## N$_{8}$SiTi$_{7}$ [Fm$\bar{3}$m], interstitial Si ($\mathrm{Si_{i}}$)
r2SCAN results
remark: sensitive to the k-mesh, with the framework broken
E$_{b}$ of one added Si atom: -5.76 eV

## GeN$_{4}$SiZn$_{2}$ (100) [P2$_{1}$]
r2SCAN results
surface energy σ: 2.01 J/m²

## Pd3In2As [Cmcm]
r2SCAN results
elastic shear modulus: 28 GPa
modulus of elasticity: 77 GPa

## Co$_{4}$FeSi$_{2}$Ti (100) [P4/mmm], slab: large
RPBE results
DFT-RPBE adsorption energy E$_{ads}$ of Cl: -1.69 eV

## Mg$_{3}$Pd$_{3}$Zn$_{2}$ [Immm]
r2SCAN+rVV10 results
magnetic moment per atom: 0.00 μB per atom

## BeHg$_{3}$S$_{4}$ [I$\bar{4}$2m]
the study of doping limits (r2SCAN, against HSE06's band edges) results
E$_{C}$ − E$_{F}$ at the n-type doping limit: -0.31 eV
p-type doping limit relative to the valence band maximum: 0.17 eV

## Co$_{2}$Pt$_{3}$ [I4/mmm]
r2SCAN results
volume per atom: 13.8 Å³ per atom

## As$_{6}$Rh$_{7}$Tb$_{4}$ [Im$\bar{3}$m]
r2SCAN results
remark: 4f moments left out
magnetic moment per atom: 0.00 μB per atom